With optB86b-vdW, we obtain for orthorhombic TiMoN in No. 43 (remark: doubtful: it includes the strain energy of another functional's geometry) an energy per atom referenced to the Imma atomic arrangement of 0.115 meV atom⁻¹.
Calculations on orthorhombic MgSnO2 in No. 25 (Pmm2 order with 75% unlike pairs) with PBE+D3(BJ) yield an energy per atom referenced to the Imma atomic arrangement of 11.90 meV atom⁻¹.